Calculated properties

1. W2PtPd3 (Pmm2): HSE06 hybrid DFT (remark: doubtful: it includes the strain energy of another functional's geometry) formation enthalpy -0.19 eV per atom
2. IrB (Cmcm), Mn substitutional on Ir, 1 in 16: HSE06 hybrid DFT density of states within about 0.4 eV of the Fermi energy 0.109 states/eV per atom